DFT results

Ba3GeSe4 (Pm-3m) was studied in PET-MAD-S 1.6 (machine-learned potential), where its enthalpy of formation equals -1.74 eV/atom.
Within MACE-MPA-0 (machine-learned potential), Lu2ScAlO6 (R3) is found to have an enthalpy of formation of -3.54 eV/atom.
Within LDA, PdCu3As2 (P-4m2) is found to have an enthalpy of formation of -0.06 eV/atom.
PdNi3Si4 (Pm) was studied in LDA (remark: doubtful: it includes the strain energy of another functional's geometry), where its enthalpy of formation equals -0.56 eV/atom.
Fe3TlTe3 (P6_3/m) was studied in WC (remark: doubtful: it includes the strain energy of another functional's geometry), where its enthalpy of formation equals -0.13 eV/atom.
GeH (P4_2/mmc) was studied in PBEsol, where its enthalpy of formation equals 0.46 eV/atom.
Ga2CO (P3m1) was studied in LAK (remark: doubtful: it includes the strain energy of another functional's geometry), where its enthalpy of formation equals -0.63 eV/atom.
Within PBE, Ru2NiAl3 (Pmmm) is found to have an enthalpy of formation of -0.71 eV/atom.
Within rSCAN, LaScO3 (P3m1) is found to have an enthalpy of formation of -3.66 eV/atom.
Within MACE-MPA-0 (machine-learned potential), Li2ScYS4 (C2/m) is found to have an enthalpy of formation of -1.81 eV/atom.
Within PBEsol, NbTiC (P3m1) (remark: doubtful: it includes the strain energy of another functional's geometry) is found to have an enthalpy of formation of -0.59 eV/atom.
Within PBEsol, HfZr3O8 (P-4m2) is found to have an enthalpy of formation of -3.57 eV/atom.
BaSrZr2O6 (Fm-3m) was studied in SevenNet-l3i5 (machine-learned potential), where its enthalpy of formation equals -3.21 eV/atom.
Within PBE+U, Ag2CrI6O18 (R-3) is found to have an enthalpy of formation of -0.87 eV/atom.
ordered Ta1.5Nb1.5Sb (Pmm2) was studied in r²SCAN (remark: doubtful: it includes the strain energy of another functional's geometry), where its enthalpy of formation equals -0.26 eV/atom.
Within PET-OMat-S (machine-learned potential), Co3Ir (P4/mmm) is found to have an enthalpy of formation of 0.06 eV/atom.